Simulation summary

| Crystal | System | Functional | Remark | Result |
|---|---|---|---|---|
| hydroxylated α-Al2O3(0001), with 15.3 bridging OH per nm² | Ga atom (in C2H6Ga; bonded to 2 C, and to 2 O of the surface) of the adsorbed product of the step O-H* + GaMe3 → O-GaMe2* + CH4, coverage 0.73 per nm² | HSE06 ΔSCF on r²SCAN+rVV10 geometries | not checked against measurements; the product may have lower forms | ΔBE(Ga 2p3/2) relative to Ga bonded to 3 C in GaMe3(g) -2.18 eV |
| non-crystalline InGaZnO<sub>4</sub> carrying 6.9 OH per nm² of surface | surface Ga atom (bonded to 3 O, and to N of the adsorbate; 1.1 Å below the adsorbate-free surface's top heavy atom) beside the adsorbed product of the step O-H* + O-Hf(NMe2)3* → (O)2Hf(NMe2)2* + HNMe2 (earlier: Hf(NMe2)4 binds at O-H and loses NMe2 as HNMe2), θ = 0.86 nm⁻² | r²SCAN ΔSCF on r²SCAN+rVV10 geometries | its lab check passed, but had no case like this; one small patch, and a learned potential made the glass; the surface is metastable, as it has a lower form; the product may have lower forms | Ga 2p3/2 binding energy shift relative to the substrate peak 0.37 eV; Ga 2p3/2 core-level shift excluding final-state screening, relative to the same line of the substrate 0.29 eV; screening component of the substrate-referenced gallium 2p3/2 binding-energy shift 0.08 eV |
| clean β-Ga<sub>2</sub>O<sub>3</sub>(010) surface | surface Ga atom (bonded to 3 O, and to Cl of the adsorbate; level with the adsorbate-free surface's top heavy atom; one of 3 alike) beside reacted SiH2Cl2 (split into SiH2 (on O) and 2 × Cl (on Ga)), θ = 0.73 nm⁻² | HSE06 ΔSCF on r²SCAN+rVV10 geometries | its lab check passed, but had no case like this; the surface is metastable, as it has a lower form; other products may be lower | Ga 2p3/2 binding energy shift relative to the substrate peak 0.67 eV |
| GaN(10-10) (clean surface) | surface Ga atom (bonded to 3 N, and to F of the adsorbate; 0.1 Å below the adsorbate-free surface's top heavy atom) beside intact adsorbed XeF2, θ = 1.01 nm⁻² | PBEsol ΔSCF on r²SCAN+rVV10 geometries | its lab check passed, but had no case like this; at best metastable, as a reacted form is lower | Ga 2p3/2 binding energy shift relative to the substrate peak 0.28 eV |
| bare GaAs(110) | surface Ga atom (bonded to 2 As, and to F and N of the adsorbate; 0.2 Å below the adsorbate-free surface's top heavy atom) beside reacted NF3 (split into FN (on As and Ga) and 2 × F (on Ga)), coverage 0.74 per nm² | PBEsol ΔSCF on r²SCAN+rVV10 geometries | its lab check passed, but had no case like this; other products may be lower | Ga 2p3/2 binding energy shift relative to the substrate peak -0.09 eV |